First-principles data

Crystal & System & Theory & Remark & log₁₀ of the uptake-rate ratio of oxidized W to SiO2 at 150 °C \\
\hline
amorphous WO3 with 4.1 OH per nm² (a model of tungsten's native oxide) versus amorphous SiO2 with 4.1 OH per nm² & initial uptake of tricarbonyl(trimethylenemethane)ruthenium with no inhibitor, precursor at 10 Pa & transition-state theory on ωB97M-V//r2SCAN+rVV10 (no better than guessing on published processes) & r2SCAN+rVV10 missed its lab check on sticking probabilities; first steps on ideal surfaces, not a film's selectivity; one patch of a glass that a learned potential made; the reference surface relaxed to a lower form; the slab has a lower form; this approach missed its lab check on selectivity & 0.4 \\